Simulation summary

Within HSE06, a phosphorus-on-silicon substitution (P_Si) in hafnon (HfSiO4) (total spin moment of 1 μB in the -2 charge state and 0 μB in the -3 charge state) (remark: one charge is never the lowest (negative U); it has rearranged away from the named sites; one vibration describes it poorly; such barriers missed their lab check, and real ones can be far lower) is found to have a height of the crossing point above the initial-state minimum in the configuration coordinate diagram, electron capture at q = -2 of 0.26 eV, an Eb (Marcus), electron capture, q = -2 of 0.05 eV and a hole capture barrier from Marcus theory (initial charge state -3) of 1.65 eV.

the aqueous conversion of [Fe(C2H5NO2)(OH)(H2O)4]²⁺ (octahedral, sextet, ligand bound by 1 carboxyl O, protonated at amine N) to [Fe(C2H4NO2)(H2O)4]²⁺ (octahedral, sextet, ligand bound by 1 amine N and 1 carboxyl O) (balanced by liquid water; ligand, in any protonation state: glycinate) was studied in r2SCAN-D4/SMD//B3LYP-D4 with no outer waters (remark: not checked against measurements), where its change in standard Gibbs free energy at 25 °C equals 21.7 kJ mol⁻¹.